Calculated properties

film of tetragonal NbO2(100) on hexagonal Si3N4(11-20) by r2SCAN+rVV10 => work of separation 2.64 J/m², shortest nearest-neighbor distance across the interface 1.59 angstrom, interfacial dipole -1.54 eV
film of rhombohedral B13C2(01-15) on tetragonal FePt(101) by r2SCAN+rVV10 => work of separation 3.82 J/m², shortest nearest-neighbor distance across the interface 1.94 angstrom, contact potential difference (CPD) 0.92 eV
Cc Cu2SiSe3(010) on P2/c Lu2WO6(001) by r2SCAN+rVV10 => work of separation 1.27 J/m², shortest nearest-neighbor distance across the interface 1.63 angstrom, interfacial dipole 0.95 eV
film of rhombohedral BaTiO3(11-20) on tetragonal MgAs4(100) by r2SCAN+rVV10 => work of separation 0.83 J/m², shortest nearest-neighbor distance across the interface 1.86 angstrom
film of hexagonal Pt2B(0001) on hexagonal ZrB2(10-11) by r2SCAN+rVV10 => work of separation 4.15 J/m², shortest nearest-neighbor distance across the interface 2.09 angstrom, contact potential difference (CPD) 1.17 eV
film of monoclinic BiO2(100) on 4H SiC(11-20) by r2SCAN+rVV10 => work of separation 1.79 J/m², shortest nearest-neighbor distance across the interface 1.63 angstrom, interfacial dipole -1.53 eV
film of anti-PbCl2-type Cs2S(001) on tetragonal Si3Ge(210) [diamond structure (310)] by r2SCAN+rVV10 => work of separation 1.15 J/m², shortest nearest-neighbor distance across the interface 2.17 angstrom, interfacial dipole -2.88 eV
film of fcc Pt(100) on tetragonal ZnP2(001) by r2SCAN+rVV10 (remark: this method failed a lab check: work of separation) => work of separation 2.75 J/m²
P42/mnm TaO2(100) on Pm-3m SrMg(111) by r2SCAN+rVV10 => work of separation 1.70 J/m², shortest nearest-neighbor distance across the interface 1.99 angstrom, contact potential difference (CPD) 1.67 eV
Al(001) on AlN(10−10) (wurtzite structure) by r2SCAN+rVV10 (remark: this method failed its lab check) => work of separation 2.14 J/m², adhesion work (no more than twice the surface energy of the metal) 2.14 J/m², θc 38 deg
Cmcm TiSi2(010) on P2/c InNbO4(010) by r2SCAN+rVV10 (remark: this method failed a lab check: work of separation) => work of separation 2.63 J/m²
film of hexagonal Zr(0001) on cubic FeNi3(111) by r2SCAN+rVV10 => work of separation 4.51 J/m², shortest nearest-neighbor distance across the interface 2.45 angstrom, contact potential difference (CPD) -0.75 eV
film of cubic La(111) on α-ThSiO4(100) by r2SCAN+rVV10 (remark: this method failed a lab check: work of separation) => work of separation 1.46 J/m²
CeO2(111) (fluorite type)/Pb(111) interface by r2SCAN+rVV10 (remark: this method failed a lab check: a work of adhesion's change between two substrates) => work of separation 0.61 J/m², adhesion work (no more than twice the surface energy of the metal) 0.61 J/m², θc 72 deg
MgAl2O4(001) (spinel type)/Pd(111) interface by r2SCAN+rVV10 (remark: this method failed a lab check: a work of adhesion's change between two substrates) => work of separation 0.95 J/m², adhesion work (no more than twice the surface energy of the metal) 0.95 J/m², θc 120 deg
film of orthorhombic Sc2Se3(001) on cubic SnTe(110) by r2SCAN+rVV10 => work of separation 0.48 J/m², shortest nearest-neighbor distance across the interface 2.97 angstrom, interfacial dipole 0.30 eV
P42/mnm MoO2(100) on P21/c ZrO2(110) by r2SCAN+rVV10 (remark: this method failed a lab check: work of separation) => work of separation 1.32 J/m²
Cd(0001) on HfO2(−111) (baddeleyite structure) by r2SCAN+rVV10 (remark: this method failed a lab check: a work of adhesion's change between two substrates) => work of separation 0.62 J/m², adhesion work (no more than twice the surface energy of the metal) 0.62 J/m², θc 69 deg
SiH bilayer by r2SCAN+rVV10 => work of separation 0.127 J/m², shear stiffness per unit area 16.0 GPa/nm, vertical distance between the layers' facing surface atoms 1.345 angstrom
film of hexagonal Sc5Si3(10-10) on tetragonal CuGaS2(101) by r2SCAN+rVV10 (remark: this method failed a lab check: work of separation) => work of separation 2.21 J/m²
P-6m2 NbN(10-10) on Cmcm YGe3(001) by r2SCAN+rVV10 => work of separation 1.30 J/m², shortest nearest-neighbor distance across the interface 2.02 angstrom, contact potential difference (CPD) 1.55 eV
film of cubic ZnSe(110) on monoclinic HfS3(001) by r2SCAN+rVV10 => work of separation 0.21 J/m², shortest nearest-neighbor distance across the interface 3.42 angstrom, interfacial dipole 0.10 eV
TiSi2(001) (C49 structure)/Al(001) interface by r2SCAN+rVV10 => work of separation 2.33 J/m², adhesion work (no more than twice the surface energy of the metal) 2.33 J/m², θc 18 deg, separation between the metal and substrate slabs 1.88 angstrom
film of cubic Ca(110) on CsCl-type ThTe(110) by r2SCAN+rVV10 => work of separation 1.37 J/m², shortest nearest-neighbor distance across the interface 3.22 angstrom, contact potential difference (CPD) 0.33 eV